Simulation summary

crystal & case & functional & net spin on all the Se atoms [electrons] & net spin on all the Si atoms [electrons] \\
\hline
c-silicon & substitutional selenium, charge +1, spin 1/2, about Td symmetry & DD-PBE0 on HSE06 geometries & 0.03 & 0.97 \\